Relaxed structures from a DFT study of randomly placed interstitial N atoms in TiAl (P4/mmm); 5.9 per 100 lattice sites

They can include metastable forms, forms that only their symmetry keeps from distorting, and reference structures, such as a clean host or a free molecule. Many lattices were held, and may come from another functional. Learned potentials proposed many of the starting structures, and made any amorphous part.

A periodic cell (102 Al, 12 N and 102 Ti atoms), relaxed in PBEsol with the lattice free:
216
Lattice="-0.008 11.3511 -7.9264 -14.2057 -2.8312 -3.968 -5.6835 8.5185 11.8911" pbc="T T T"
Ti -12.83 7.1 -9.988
Al -11.403 5.702 -7.954
Al -11.428 8.512 -7.964
Al -5.667 8.497 -7.986
Al -11.392 11.329 -7.96
Al -14.219 2.898 -7.935
Al -14.212 5.705 -7.942
Al -14.208 8.507 -7.949
Al -8.609 8.506 -7.914
Al -14.187 11.316 -7.93
Ti -12.818 1.495 -5.952
Ti -9.993 7.107 -5.983
Ti -7.175 7.087 -5.994
Ti -4.234 7.086 -5.96
N -5.7 8.523 -5.97
Ti -9.988 9.908 -5.983
Ti -7.18 9.949 -6.038
Ti -1.403 9.943 -5.977
Ti -4.224 9.956 -6.002
Ti -7.115 12.742 -5.983
Ti -12.799 4.305 -5.934
Ti -9.966 4.303 -5.939
Ti -15.622 7.09 -5.934
Ti -12.791 7.107 -5.931
Ti -15.592 9.886 -5.938
Ti -12.775 9.906 -5.932
Ti -15.537 12.709 -5.925
Ti -12.745 12.717 -5.933
Ti -9.963 12.699 -5.939
Al -14.232 0.039 -3.995
Al -11.415 0.068 -4.002
Al -14.216 2.868 -3.957
Al -11.382 2.882 -3.964
Al -8.542 2.897 -3.965
Al -5.699 2.911 -3.972
Al -5.701 5.681 -3.967
Al -2.848 5.709 -3.97
Al -2.817 8.524 -3.976
Al -17.024 11.289 -3.974
Al -8.535 11.302 -3.962
Al -5.682 11.334 -3.991
Al -2.828 11.334 -3.979
Al -8.545 14.093 -3.969
Al -5.668 14.112 -3.973
Al -14.205 5.685 -3.938
Al -11.367 5.699 -3.933
Al -8.541 5.703 -3.949
Al -14.192 8.496 -3.931
Al -11.364 8.499 -3.924
Al -8.563 8.501 -3.946
Al -5.695 8.513 -3.946
Al -14.174 11.301 -3.934
Al -11.356 11.301 -3.923
Al -17.022 14.127 -3.917
Al -14.156 14.124 -3.932
Al -11.358 14.114 -3.935
Al -2.796 14.12 -3.949
Ti -12.82 -1.419 -2.065
Ti -10.022 -1.383 -2.071
Ti -7.123 -1.4 -1.988
N -5.676 0.038 -2.009
Ti -12.797 1.422 -1.996
Ti -9.98 1.445 -2.016
Ti -7.141 1.493 -1.998
Ti -4.24 1.497 -1.995
Ti -12.79 4.253 -1.973
Ti -1.441 4.299 -2
Ti -15.618 7.098 -1.965
Ti -4.263 7.115 -1.985
Ti -1.427 7.12 -1.977
Ti -15.621 9.915 -1.966
Ti -7.09 9.908 -1.992
Ti -4.261 9.916 -2.015
Ti -15.63 12.734 -2.021
Ti -7.091 12.7 -1.989
Ti -4.243 12.711 -1.982
Ti -7.161 15.494 -2.032
Ti -12.744 15.562 -1.967
Ti -9.946 15.577 -2.022
Ti -4.243 15.56 -1.992
Ti -15.586 1.421 -1.94
Ti -15.598 4.265 -1.917
Ti -9.948 4.267 -1.941
Ti -7.102 4.296 -1.917
Ti -4.265 4.308 -1.947
Ti -12.785 7.08 -1.921
Ti -9.936 7.092 -1.874
Ti -7.091 7.107 -1.943
Ti -12.78 9.908 -1.906
Ti -9.927 9.91 -1.896
Ti -12.773 12.725 -1.923
Ti -9.928 12.727 -1.94
Al -17.1 14.16 -0.068
Al -8.583 0.026 -0.031
Al -5.679 0.042 0.015
Al -2.813 0.019 -0.04
Al -14.151 2.822 0.026
Al -11.37 2.805 0.007
Al -8.544 2.816 0.006
Al -5.668 2.854 0.005
Al -2.823 2.869 -0.003
Al -11.397 5.621 0.024
Al -14.199 5.67 0.045
Al -8.53 5.661 -0.019
Al -5.634 5.703 -0.033
Al -2.798 5.701 0.018
Al -17.038 8.544 0.027
Al -14.238 8.502 0.035
Al -11.379 8.49 -0.014
Al -8.474 8.526 0.039
Al -5.652 8.54 0.037
Al -2.835 8.514 0.032
Al -8.475 11.343 0.022
Al -5.66 11.32 0.012
Al -2.831 11.32 0.011
Al -17.069 11.365 -0.026
Al -14.247 11.354 0.002
Al -11.359 11.367 -0.032
Al -5.685 14.122 -0.018
Al -14.231 14.174 -0.028
Al -11.343 14.193 -0.005
Al -8.512 14.17 -0.016
Al -11.338 17.016 -0.022
Al -5.743 16.962 0.037
Al -16.984 5.737 0.054
Ti -4.243 1.417 1.941
Ti -15.712 15.589 1.902
Ti -7.117 15.6 1.925
Ti -4.283 15.563 1.894
Ti -1.411 1.415 1.962
N -16.992 2.816 2.004
Ti -9.988 4.163 2.007
Ti -7.068 4.243 2.005
Ti -4.165 4.227 2.042
Ti -15.561 4.29 2.049
N -8.532 5.632 2.013
N -5.617 5.673 1.951
Ti -12.83 7.031 2.035
Ti -9.959 7.069 2.003
N -11.393 8.504 2.013
Ti -18.478 10.009 1.977
Ti -15.66 9.971 1.988
Ti -12.794 9.953 1.99
Ti -9.966 9.958 1.992
Ti -7.071 9.954 2.048
N -11.374 11.405 1.989
Ti -18.491 12.807 1.955
Ti -15.687 12.786 1.951
Ti -12.847 12.823 1.965
Ti -9.9 12.84 1.978
Ti -7.074 12.774 1.978
Ti -4.25 12.757 1.979
Ti -12.771 15.612 1.967
Ti -9.933 15.617 1.99
N -14.262 17.031 2.004
Ti -9.921 18.43 1.988
Ti -12.78 4.2 2.057
Ti -15.619 7.143 2.065
Ti -7.076 7.075 2.057
Ti -4.178 7.141 2.102
Ti -4.238 9.952 2.055
Al -17.047 5.739 3.905
Al -14.18 5.677 3.927
Al -5.658 8.575 3.944
Al -14.261 14.194 3.936
Al -11.377 14.212 3.95
Al -8.503 14.217 3.948
Al -5.681 14.218 3.938
Al -8.489 17.038 3.926
Al -5.698 17.03 3.899
Al -11.364 5.628 3.993
Al -8.551 5.629 4.029
Al -5.663 5.619 3.975
Al -2.762 5.659 3.959
Al -11.38 8.532 4.038
Al -17.066 8.606 3.976
Al -14.235 8.577 3.986
Al -8.544 8.569 3.983
Al -17.075 11.413 3.963
Al -14.261 11.399 3.958
Al -11.386 11.407 4.01
Al -8.513 11.404 3.963
Al -5.673 11.417 3.976
Ti -18.536 4.227 5.82
Ti -15.648 4.274 5.911
N -17.099 5.702 5.911
N -14.179 5.683 5.882
Ti -9.951 7.103 5.903
Ti -7.121 7.103 5.907
Ti -18.545 7.171 5.888
N -5.689 8.564 5.948
Ti -12.801 10 5.939
Ti -9.977 9.988 5.921
Ti -7.146 10.033 5.936
Ti -12.813 12.797 5.901
Ti -9.966 12.796 5.901
Ti -7.114 12.843 5.944
Ti -7.085 15.644 5.923
N -5.722 5.615 5.993
Ti -4.294 7.048 5.981
Ti -15.632 7.107 5.953
Ti -12.737 7.162 5.973
Ti -15.65 10.008 5.953
Ti -4.233 10.021 5.99
Al -17.118 5.687 7.92
Al -14.192 5.678 7.907
Al -8.554 5.661 7.896
Al -14.239 8.584 7.899
Al -11.35 8.579 7.868
Al -8.552 8.553 7.889
Al -8.554 11.418 7.908
Al -5.713 11.448 7.921
Al -5.745 8.571 7.951
Ti -7.127 7.103 9.811
Ti -7.137 9.974 9.848
Al -5.731 8.526 11.832

A periodic cell (102 Al, 12 N and 102 Ti atoms), relaxed in PBEsol with the lattice free:
216
Lattice="0.0039 8.5086 -11.9131 -14.1988 -2.8455 -3.973 -5.6687 11.3379 7.9392" pbc="T T T"
Ti -9.902 6.969 -13.874
Ti -12.795 7.053 -13.87
Al -11.344 5.574 -11.972
Al -14.217 5.597 -11.926
Al -8.487 5.593 -11.91
Al -14.254 8.518 -11.895
Al -11.325 8.498 -11.934
Al -8.515 8.509 -11.948
Al -5.705 8.518 -11.893
Al -2.816 8.488 -11.902
Ti -4.315 7.049 -9.979
Ti -1.401 7.033 -9.951
Ti -15.661 7.083 -10.04
Ti -12.78 7.073 -9.988
Ti -9.962 7.075 -9.964
Ti -7.108 7.11 -9.991
Ti -15.65 9.92 -9.999
Ti -12.828 9.987 -10.04
Ti -9.916 10.004 -10.011
Ti -7.106 9.961 -10.017
Ti -4.321 9.976 -9.998
Ti -12.766 12.753 -9.992
Ti -9.932 4.147 -9.909
Ti -12.815 4.154 -9.937
Ti -7.1 4.26 -9.891
N -11.367 5.61 -9.945
N -11.369 8.541 -9.917
N -2.885 8.483 -9.885
Ti -1.476 9.924 -9.938
Ti -15.611 12.72 -9.925
Al -14.242 5.667 -7.987
Al -8.525 5.695 -7.965
Al -5.681 5.706 -7.961
Al -2.813 5.657 -7.953
Al -14.238 8.506 -8
Al -8.507 8.545 -7.992
Al -5.723 8.537 -7.986
Al -17.023 11.297 -7.955
Al -14.186 11.311 -7.975
Al -11.355 11.371 -7.969
Al -8.525 11.359 -7.976
Al -5.706 11.359 -7.98
Al -2.911 11.384 -7.972
Al -14.155 0.012 -7.891
Al -14.203 2.825 -7.923
Al -11.377 2.783 -7.899
Al -8.54 2.813 -7.903
Al -11.38 5.642 -7.912
Al -11.372 8.547 -7.934
Al -2.877 8.497 -7.919
Al -17.015 14.109 -7.926
Al -14.166 14.094 -7.933
Al -11.331 14.132 -7.929
Al -8.508 14.157 -7.93
Al -5.68 14.175 -7.942
Al -19.83 16.949 -7.917
Ti -15.642 4.286 -5.976
Ti -12.804 4.273 -5.963
Ti -9.965 4.281 -5.972
Ti -7.127 4.324 -5.983
Ti -4.205 4.309 -5.96
Ti -15.62 7.096 -5.978
Ti -12.799 7.107 -6.047
Ti -9.957 7.124 -6.04
Ti -7.113 7.147 -5.986
Ti -4.276 7.124 -6.014
Ti -1.447 7.078 -6.003
Ti -15.601 9.895 -5.976
Ti -12.777 9.912 -6.005
Ti -9.944 9.938 -6.015
Ti -7.113 9.948 -5.972
Ti -4.281 9.937 -6.014
Ti -18.417 12.698 -5.952
Ti -15.584 12.689 -5.963
Ti -7.099 12.745 -5.965
Ti -4.276 12.755 -5.963
Ti -12.79 18.357 -5.979
Ti -12.786 1.431 -5.861
Ti -9.959 1.428 -5.875
Ti -7.117 1.405 -5.907
N -5.677 2.876 -5.89
Ti -1.37 4.269 -5.942
Ti -12.757 12.711 -5.912
Ti -9.928 12.738 -5.918
Ti -18.418 15.517 -5.916
Ti -15.584 15.496 -5.941
Ti -12.757 15.506 -5.945
Ti -9.907 15.541 -5.91
Ti -7.069 15.549 -5.935
Ti -4.24 15.57 -5.944
Al -14.215 0.026 -4.008
Al -11.353 -0.03 -4.017
Al -8.522 -0.003 -3.956
Al -14.248 2.901 -3.977
Al -11.371 2.903 -4.031
Al -8.534 2.898 -3.987
Al -14.212 5.716 -3.989
Al -11.377 5.749 -4.011
Al -8.533 5.74 -4.019
Al -5.679 5.75 -4.005
Al -2.831 5.714 -3.986
Al -17.006 8.491 -3.963
Al -14.184 8.504 -3.979
Al -11.364 8.52 -3.993
Al -8.534 8.54 -3.998
Al -5.684 8.541 -4
Al -2.85 8.532 -4.011
Al -17.001 11.284 -3.958
Al -14.184 11.288 -3.95
Al -11.347 11.287 -3.955
Al -8.51 11.327 -3.957
Al -5.677 11.338 -3.977
Al -2.84 11.335 -4.008
Al -17.009 14.073 -3.966
Al -11.339 14.128 -4
Al -8.47 14.133 -3.951
Al -5.654 14.14 -3.964
Al -11.358 16.963 -3.985
Al -8.479 16.958 -3.967
Al -5.624 16.953 -3.952
Al -5.689 2.917 -3.92
Al -2.774 2.887 -3.948
Al -14.194 14.104 -3.949
Ti -7.098 4.345 -2.058
N -14.243 0.012 -1.995
N -11.325 -0.045 -2.044
N -5.696 -0.005 -1.998
Ti -12.747 1.393 -1.99
Ti -9.945 1.449 -1.996
Ti -4.233 1.412 -2.025
Ti -15.698 1.48 -2.01
Ti -7.117 1.484 -2.037
N -11.363 2.903 -2.011
Ti -15.661 4.299 -2.005
Ti -12.823 4.337 -2.004
Ti -4.267 4.307 -2.045
Ti -9.916 4.364 -2.016
Ti -12.774 7.127 -1.95
Ti -9.937 7.143 -2
Ti -7.104 7.131 -2.023
Ti -4.271 7.126 -2.009
Ti -7.084 9.927 -1.965
Ti -4.247 9.93 -2.004
Ti -18.429 12.697 -1.966
Ti -4.229 12.734 -1.994
N -11.339 14.14 -2.021
Ti -7.04 15.549 -1.982
Ti -9.877 15.577 -1.97
Ti -1.35 1.454 -1.949
Ti -1.419 4.301 -1.942
Ti -15.598 7.099 -1.95
Ti -18.397 9.902 -1.948
Ti -15.594 9.895 -1.922
Ti -12.77 9.887 -1.928
Ti -9.931 9.905 -1.931
Ti -15.615 12.686 -1.942
Ti -12.792 12.696 -1.941
Ti -9.88 12.701 -1.92
Ti -7.054 12.739 -1.93
Al -8.49 2.908 -0.055
Al -5.703 2.91 -0.058
Al -14.26 2.888 -0.038
Al -11.355 2.906 0.008
Al -2.888 2.889 -0.036
Al -17.034 5.647 0.012
Al -14.205 5.661 0
Al -11.341 5.717 -0.012
Al -8.5 5.712 -0.025
Al -5.691 5.711 -0.034
Al -2.873 5.725 -0.023
Al -17.029 8.484 0.047
Al -14.183 8.486 0.01
Al -11.318 8.499 0.034
Al -8.49 8.487 0.012
Al -5.661 8.518 -0.001
Al -2.841 8.539 -0.009
Al -11.362 11.302 0.043
Al -8.455 11.302 -0.023
Al -5.611 11.329 0.016
Al -5.624 14.148 0.017
Al -11.343 14.175 0.021
Al -8.452 14.19 0.017
Al -5.656 16.961 -0.006
Al -17.029 11.316 0.066
Al -14.201 11.32 0.065
Ti -9.931 4.292 1.925
Ti -4.311 4.295 1.948
N -8.463 11.329 1.943
Ti -7.109 4.282 1.967
Ti -18.426 7.048 2.009
Ti -15.626 7.003 2.01
Ti -12.72 7.024 2.003
Ti -9.898 7.062 2.005
Ti -7.089 7.074 1.998
Ti -4.27 7.099 1.975
N -14.19 8.458 2.032
Ti -7.022 9.876 2.026
Ti -4.214 9.924 2.015
Ti -9.902 12.767 2.038
Ti -7.005 12.784 2.029
Ti -18.442 9.897 2.077
Ti -15.634 9.917 2.054
Ti -12.734 9.893 2.054
Ti -9.91 9.868 2.053
Al -11.352 11.311 3.934
Al -2.876 5.692 3.954
Al -17.034 8.417 4.006
Al -14.183 8.414 4.038
Al -11.317 8.423 4.007
Al -8.475 8.454 4.003
Al -5.639 8.471 3.994
Al -8.429 11.325 3.971
Al -5.61 11.333 4.007
Ti -9.904 9.917 5.965
Ti -7.008 9.866 5.988
N -8.454 11.325 5.962

A periodic cell (102 Al, 12 N and 102 Ti atoms), relaxed in PBEsol with the lattice free:
216
Lattice="11.3698 8.5144 -3.9599 -5.6899 11.3592 7.9204 8.5292 -2.8411 11.8783" pbc="T T T"
Ti 9.962 9.952 -1.981
Ti 9.934 7.113 -1.924
Al 2.804 2.837 0.003
Al 5.629 5.648 -0.025
Al 8.546 5.672 -0.017
Al 5.663 8.564 0.049
Al 8.55 8.57 0.025
Al 11.343 8.566 0.025
Al 8.521 11.38 0.02
Al 8.513 14.2 0.023
Ti 4.219 1.437 2.002
Ti 1.384 1.458 1.996
Ti 4.154 4.248 2.031
Ti 9.996 4.242 1.995
Ti 1.359 4.266 2.02
Ti 7.078 4.292 2.001
N 5.617 5.697 1.999
N 8.538 5.695 2.002
Ti 1.374 7.102 1.987
Ti 7.077 7.108 1.958
Ti 9.984 7.145 1.996
Ti 12.785 7.131 1.971
Ti 4.17 7.154 1.996
Ti 12.764 9.941 2.022
Ti 4.239 9.979 1.957
Ti 7.081 9.969 1.963
Ti 9.924 9.97 2.039
Ti 7.076 12.781 1.996
Ti 9.897 12.787 2.034
Ti 7.081 15.61 2.021
Al 2.764 5.705 3.947
Al 11.342 11.343 3.929
Al 2.807 0.035 3.967
Al 2.789 2.833 3.985
Al 5.659 2.841 3.963
Al -0.041 2.858 3.994
Al 8.549 2.862 3.966
Al -0.063 5.699 3.992
Al 5.666 5.713 4.026
Al 8.551 5.699 4.027
Al 11.4 5.674 3.977
Al 14.239 5.655 4.005
Al -0.026 8.534 3.983
Al 8.498 8.543 3.968
Al 11.375 8.495 3.972
Al 14.229 8.508 3.953
Al 2.803 8.576 3.979
Al 5.657 8.57 3.967
Al 2.822 11.372 3.976
Al 5.646 11.37 3.971
Al 8.461 11.36 3.975
Al 2.826 14.204 3.985
Al 5.635 14.201 3.979
Al 8.468 14.185 3.981
Al 5.622 17.045 3.964
Ti 4.231 1.417 5.927
Ti 7.09 1.469 5.921
Ti 4.28 4.245 5.908
Ti 12.832 4.239 5.936
Ti 7.123 4.283 5.908
Ti 9.98 4.27 5.933
Ti 9.956 7.084 5.933
Ti 12.823 7.063 5.928
Ti 15.668 7.068 5.919
Ti 4.286 7.154 5.942
Ti 9.902 9.908 5.925
Ti 12.837 9.893 5.922
N 11.369 11.338 5.918
Ti -1.433 12.775 5.948
Ti 7.049 12.764 5.949
Ti 9.897 12.779 5.939
N 8.46 17.055 5.894
Ti 1.358 4.244 5.987
N 2.819 5.698 5.96
Ti -1.463 7.117 6.015
Ti 7.112 7.122 5.959
Ti 1.365 7.153 5.989
Ti 7.063 9.945 5.977
Ti -1.432 9.951 6.013
Ti 1.403 9.978 5.992
Ti 4.243 9.975 5.98
Ti 1.404 12.785 5.962
Ti 4.231 12.779 5.959
Ti 1.403 15.597 6.015
Ti 4.218 15.619 6.002
Ti 7.018 15.595 5.958
Ti 9.91 15.647 5.951
Ti 7.019 18.517 5.963
Al 8.549 5.67 7.848
Al 5.679 -0.022 7.879
Al 8.549 0 7.933
Al 2.866 2.805 7.9
Al 5.692 2.826 7.882
Al 8.544 2.838 7.887
Al 11.417 2.824 7.915
Al 14.242 2.804 7.935
Al -0.046 5.689 7.94
Al 5.697 5.652 7.886
Al 11.401 5.667 7.903
Al 14.248 5.657 7.877
Al 17.093 5.663 7.907
Al -2.907 8.537 7.872
Al 5.684 8.543 7.886
Al 8.554 8.537 7.896
Al 11.392 8.495 7.889
Al 14.251 8.514 7.888
Al 17.085 8.499 7.891
Al -0.002 8.555 7.899
Al 2.848 8.564 7.941
Al 11.385 11.34 7.919
Al 14.26 11.325 7.884
Al -2.882 11.398 7.923
Al 5.667 11.381 7.944
Al 8.505 11.354 7.905
Al 5.652 14.174 7.936
Al 8.5 14.168 7.899
Al 11.386 14.15 7.879
Al 5.668 17.045 7.938
Al 8.474 17.037 7.93
Al 2.862 5.671 7.952
Al -0.01 11.395 7.962
Al 2.832 11.381 7.966
Al -0.039 14.176 7.958
Al 2.829 14.175 7.963
Ti 7.124 -1.442 9.828
Ti 7.116 1.381 9.827
Ti 9.954 1.385 9.841
Ti 4.284 4.213 9.835
Ti 1.471 4.25 9.845
Ti 12.807 9.948 9.84
Ti 9.992 9.959 9.844
Ti 9.968 12.746 9.834
Ti 12.808 12.722 9.847
Ti 9.964 15.554 9.847
Ti 4.303 1.393 9.866
Ti 12.791 1.388 9.931
Ti 7.091 4.19 9.877
Ti 9.977 4.202 9.877
Ti 12.789 4.215 9.931
N 8.55 5.65 9.869
N 14.232 5.679 9.904
Ti 4.268 7.04 9.896
Ti 1.468 7.076 9.899
Ti 7.125 7.088 9.882
Ti 9.983 7.133 9.878
Ti 12.795 7.137 9.889
Ti 15.684 7.13 9.896
N 0.007 8.529 9.914
N 5.699 8.528 9.899
Ti -1.451 9.945 9.917
Ti 15.647 9.94 9.888
Ti 7.166 9.977 9.897
Ti 7.129 12.774 9.893
Ti 7.102 15.566 9.887
Ti 15.672 4.219 9.965
Ti 1.462 9.982 9.974
Ti 4.263 9.979 9.96
Ti 1.413 12.798 9.962
Ti 4.281 12.784 9.957
N 8.533 17.023 9.951
Al 2.871 5.599 11.842
Al 2.878 8.465 11.816
Al 2.863 11.418 11.837
Al 11.379 14.16 11.849
Al 11.384 16.999 11.848
Al 8.515 -2.83 11.861
Al 8.522 -0.01 11.85
Al 5.698 2.799 11.85
Al 8.517 2.791 11.86
Al 11.315 2.816 11.88
Al 5.691 5.607 11.857
Al 8.543 5.653 11.896
Al 11.355 5.688 11.871
Al 0.001 8.495 11.927
Al 5.744 8.499 11.912
Al 8.585 8.543 11.868
Al 11.382 8.548 11.862
Al 14.21 8.558 11.877
Al 14.207 11.348 11.874
Al -0.023 11.408 11.88
Al 5.753 11.387 11.886
Al 8.576 11.36 11.866
Al 11.385 11.351 11.863
Al 14.221 14.138 11.87
Al 5.729 14.199 11.887
Al 8.56 14.16 11.873
Ti 7.104 4.244 13.823
Ti 1.418 7.004 13.804
Ti 4.329 7.001 13.812
Ti 7.145 7.071 13.785
Ti 9.944 7.102 13.828
N 2.875 8.457 13.833
Ti 1.463 9.92 13.802
Ti 4.282 9.92 13.823
Ti 7.153 9.922 13.825
Ti -1.399 9.959 13.808
N 2.869 11.382 13.838
Ti 9.97 15.589 13.845
Ti 12.791 15.599 13.809
Ti 7.098 1.417 13.866
Ti 4.276 4.208 13.852
Ti 9.962 9.94 13.871
Ti 12.779 9.949 13.875
Ti 4.335 12.826 13.853
Ti 7.168 12.772 13.862
Ti 9.968 12.767 13.864
Ti 12.774 12.77 13.86
Al 5.698 5.661 15.846
Al 5.733 8.486 15.825
Al 8.53 8.51 15.844
Al 5.735 11.343 15.82
Al 2.862 8.464 15.855
Al 8.542 11.346 15.854
Al 11.367 14.19 15.86
Ti 4.255 7.097 17.815
Ti 4.266 9.93 17.75
